DFT results

Q: What does r²SCAN+U give for BiCu2O4 (I4_1/a, #88)?
A: The density is 8.18 g/cm³ and the energy above competing phases is 20 meV/atom.